## rutile tungsten dioxide, under an applied pressure of 1.5 GPa
r²SCAN results
calculated band gap: 0.00 eV

## NbRe2S4Se2 (P3m1)
vdW-DF2 results
DOS near EF (about ±0.2 eV): 0.713 states/eV per atom

## Ni2 Rh1 Ta1 (P4/mmm, #123)
DFT-LDA results
remark: doubtful: it includes the strain energy of another functional's geometry
formation energy from the elements: -0.46 eV/atom

## La1 Si2 Sr1 Zn2 (P-3m1, #164)
SevenNet-l3i5 (machine-learned potential) results
lowest zone-center optical phonon frequency (negative if imaginary): 68.26 cm^-1

## Ru9Co (P-6m2)
SevenNet-0 (machine-learned potential) results
formation energy from the elements: 0.06 eV/atom

## copper aluminum disulfide (R-3m, #166)
HSE results
calculated minimum direct energy gap: 3.391 eV
harmonic average of the effective mass of holes over crystal directions: 0.639 m_0
experiment: CuAlS2 (I-42d): hole mass = 1.1 m_e (single crystal, heavy holes, topmost valence band V1, from exciton translation mass 1.0-1.3, exciton reflectivity analysis); CuAlS2 (chalcopyrite, I-42d): band gap = 3.5 eV (direct)

## Mg1 Mn3 Se2 Te2 (P3m1, #156)
r²SCAN results
largest local magnetic moment (spin contribution): 4.504 Bohr magnetons

## Cu1 Mn1 Pt2 Sn2 Ti2 (P-4m2, #115)
GGA-PBEsol results
magnetic moment: 0.20 μ_B/atom